Formula; System; Theory; Remark; Segregation energy from the same defect in bulk WSi2 (negative if bound) [eV]
diffusion of the pair of substitutional Sb and a vacancy on Si sites along the (103)[010] symmetric tilt grain boundary in C11b WSi2; -; DFT-r2SCAN; not checked against measurements; -1.20
diffusion of the pair of substitutional As and a vacancy on Si sites along the coincidence interface of tetragonal WSi2(110) with Ti-terminated TiN(111); matched at 4:9 surface cells, rotated by 0.2°, TiN strained by 1.2% and 0.4%; RPBE; "the same calculation in r2SCAN missed its lab check; an idealized interface"; -0.89